Calculated properties

| Compound | Symmetry | System | Functional | Result |
|---|---|---|---|---|
| Ti$_{2}$NbAl$_{9}$ | I4/mmm, no. 139 | vanadium substitutional on Ti, 1 out of 8 | r2SCAN | lattice parameter a 3.817 Å; cell length c 25.67 Å; doped-site bond distance d$_{avg}$, averaged over the 12 nearest neighbours 2.784 Å; lattice volume change on a per-atom basis -0.643 % |
| layered hexagonal MgMoN$_{2}$ | - | Ge$_{\mathrm{Mo}}$, 5.56% Ge substitution | r2SCAN | lattice parameter a 2.916 Å; cell length c 10.50 Å; doped-site bond distance d$_{avg}$, averaged over the 6 nearest neighbours 2.100 Å; lattice volume change on a per-atom basis 0.205 % |